Calculated properties

* GeInIrO6 (P-31c, No. 163): r²SCAN Ge 4p electron count per atom (filled states) 0.9, centroid of the occupied Ge 4p PDOS (E_VBM = 0) -5.90 eV, Ir 5d electron count per atom (filled states) 6.4, centroid of the occupied Ir 5d PDOS (E_VBM = 0) -4.15 eV, O 2p electron count per atom (filled states) 4.9, centroid of the occupied O 2p PDOS (E_VBM = 0) -4.09 eV
* Au2Ca (P6/mmm, No. 191): r²SCAN Ca 3d partial density of states at the Fermi level per eV per Ca atom 0.26, Au 5d partial density of states at the Fermi level per eV per Au atom 0.048
* CoPd2Sc3 (P4/mmm, No. 123): r²SCAN single-crystal elastic constant C11 170 GPa, single-crystal elastic constant C12 85.0 GPa, single-crystal elastic constant C13 79.8 GPa, single-crystal elastic constant C33 193 GPa, single-crystal elastic constant C44 49.9 GPa, single-crystal elastic constant C66 51.6 GPa
* BaCaPd10 (Pmmm): r²SCAN hyperbolic bandwidth 0.00 eV, mean interband ε″ (800–2500 nm) 37
* Au4Ge2Bi3 (P-1): r²SCAN imaginary part of the dielectric constant due to interband transitions at 3 eV 13, imaginary part of the dielectric constant due to interband transitions at 5 eV 5.2
* GeRbSe5Ta (P-1, No. 2): r²SCAN+rVV10 Se 4p electron count per atom (filled states) 4.5, centroid of the occupied Se 4p PDOS (E_VBM = 0) -2.19 eV
* ordered Ba0.5Sr0.5Mg5 (Pmmm, No. 47): r²SCAN V/N 28.6 Å3/atom
* F6IrK3 (P2_1/c, No. 14): r²SCAN mean net atomic charge of K from Bader analysis 0.90 e, mean net atomic charge of Ir from Bader analysis 1.70 e, mean net atomic charge of F from Bader analysis -0.73 e
* Cd3La4Li (I4/mmm, No. 139): r²SCAN mean net atomic charge of Li from Bader analysis 0.83 e, mean net atomic charge of La from Bader analysis 0.94 e, mean net atomic charge of Cd from Bader analysis -1.53 e
* B7NiTa3 (Cmcm, No. 63): r²SCAN V/N 9.0 Å3/atom
* Hf5Ir3 (P6_122, No. 178): r²SCAN mean Bader basin volume V_Bader of Hf 14.8 Å^3, mean Bader basin volume V_Bader of Ir 25.9 Å^3
* CaTiAs (P4/nmm): r²SCAN mean net atomic charge of Ca from Bader analysis 1.32 e, mean net atomic charge of Ti from Bader analysis 0.71 e, mean net atomic charge of As from Bader analysis -2.03 e
* columbite calcium metaniobate: r²SCAN with spin–orbit coupling hole-band spin splitting 0.00 meV, valence-band spin-splitting constant 0.00 eV Å, spin splitting of the conduction band 0.00 meV, linear spin-splitting coefficient of the conduction band 0.00 eV Å
* Rb2MgMnCl6 (R-3m): r²SCAN+U+rVV10 minimum magnesium–chlorine bond distance d_min 2.46 Å, minimum manganese–chlorine bond distance d_min 2.51 Å, minimum rubidium–chlorine bond distance d_min 3.53 Å
* BaPbSnBr6 (P42nm): r²SCAN+rVV10 minimum tin–bromine bond distance d_min 2.96 Å, minimum lead–bromine bond distance d_min 3.01 Å, minimum barium–bromine bond distance d_min 3.16 Å
* C2RhY (Amm2, No. 38): r²SCAN V/N 13.3 Å3/atom
* LiNa2O4Rh (P2/m, No. 10): HSE06 calculated VBM–CBM gap 2.08 eV
* AlCuHfPd (P-6m2, No. 187): r²SCAN calculated VBM–CBM gap 0.00 eV
* As3Ca2HfRh4 (P-4m2, No. 115): r²SCAN imaginary part of the dielectric constant due to interband transitions at 3 eV 14, imaginary part of the dielectric constant due to interband transitions at 5 eV 8.0
* palladium dioxide (R-3m, No. 166): r²SCAN+rVV10 energy above hull (E_hull) 68 meV/atom, cohesive energy 3.82 eV/atom, crystal density 5.90 g/cc; vs expt.: PdO2 (rutile, P42/mnm): density = 7.44 g/cm³ (powder, pycnometric)
* BrHIRb3 (C2/m, No. 12): r²SCAN+rVV10 energy above hull (E_hull) 51 meV/atom, cohesive energy 2.57 eV/atom, crystal density 3.29 g/cc, formation energy E_f calculated with spin–orbit coupling (SOC) -1.268 eV/atom
* gadolinium oxycarbonate (Ama2, No. 40): r²SCAN m_h* (∥ a) 1.9 m0, m_h* (∥ c) 2.5 m0, m_h* along b 9.0 m0
* ordered Hf0.1875Zr0.8125 (Amm2, No. 38): r²SCAN minimum hafnium–zirconium bond distance d_min 3.16 Å, Zr–Zr nearest-neighbor distance 3.16 Å
* Co3Ir3Nb2 (Pm, No. 6): r²SCAN B_0 247 GPa
* SrCaYBiO6 (P-1): r²SCAN V_zz(Sr) -4.13 ×10²¹ V/m², asymmetry parameter of the electric field gradient at Sr 0.13, modulus of the strontium nuclear quadrupole coupling e²Qq/h 30.4 MHz, frequency of the uppermost Sr NQR line 5.07 MHz, V_zz(Ca) -3.50 ×10²¹ V/m², asymmetry parameter of the electric field gradient at Ca 0.23
* BaHg (Pm-3m): r²SCAN real relative permittivity (n² − k²) at 633 nm -8.1, imaginary dielectric function ε_2(633 nm) 11
* MgSe2Sr (R-3m, No. 166): r²SCAN+rVV10 B_0 56 GPa
* Mn3O8Ti (P6_3mc, No. 186): r²SCAN+U spin splitting between the valence band edges 0.35 eV, opposite-spin conduction band edge above the CBM 0.36 eV
* L12 AuPd3: r²SCAN calculated VBM–CBM gap 0.00 eV
* CuKP2Se5 (P2_1/c, No. 14): r²SCAN+rVV10 energy above hull (E_hull) 0.0 meV/atom, cohesive energy 3.29 eV/atom, crystal density 4.06 g/cc
* KCrP2SeS6 (C2): r²SCAN+rVV10 mean Bader basin volume V_Bader of K 22.3 Å^3, mean Bader basin volume V_Bader of Cr 9.9 Å^3, mean Bader basin volume V_Bader of P 11.0 Å^3, mean Bader basin volume V_Bader of Se 29.6 Å^3, mean Bader basin volume V_Bader of S 29.1 Å^3
* Sc4Rh7P6 (Im-3m): r²SCAN Sc 3d partial density of states at the Fermi level per eV per Sc atom 0.35, Rh 4d partial density of states at the Fermi level per eV per Rh atom 0.50, P 3p partial density of states at the Fermi level per eV per P atom 0.23